First-principles data

formula & case & functional & remark & frequency of the a-polarised soft phonon [cm^-1] & soft-mode wavenumber along b [cm^-1] & polar soft-mode frequency ω$_{SM}$ along c [cm^-1] & ratio of the soft-mode dielectric strength to the ionic permittivity along a & soft-mode share of the b-axis lattice permittivity & soft-mode dielectric strength normalised to the sum over all polar phonons (E ∥ c) \\
\hline
perovskite LaScO3 & (001) film at 0% biaxial strain, space group Pnma, pseudocubic axes a ≤ b & LDA & the same calculation in r2SCAN+rVV10 missed its lab check; r2SCAN+rVV10 missed a lab check of how strain shifts anatase's soft mode & 161 & 141 & 161 & 0.29 & 0.60 & 0.30 \\